Simulation summary

At the r2SCAN level, Fe(Ni) in Mg4NiO5 in C2/m, No. 12 (1 in 5) shows a cell spin magnetic moment of 12 Bohr magnetons and a highest spin magnetic moment among all atomic sites of 3.518 Bohr magnetons.
According to r2SCAN, F substituting for O (site 3 of 3) in Ca3SiO5 in P63mc (1 in 20) has a cell spin magnetic moment of 1 Bohr magnetons and a highest spin magnetic moment among all atomic sites of 0.068 Bohr magnetons.
At the revM06 level, Re(Ga) in hexagonal GaInO3 in P6_3/mmc, No. 194 (12.5% Re) (remark: doubtful) shows a cell spin magnetic moment of 4 Bohr magnetons and a highest spin magnetic moment among all atomic sites of 3.569 Bohr magnetons.
At the N12 level, a neutral Nb interstitial in Ag3NbSe2Te2 in Cmm2 (32-atom cell) shows a cell spin magnetic moment of 1 Bohr magnetons and a highest spin magnetic moment among all atomic sites of 0.424 Bohr magnetons.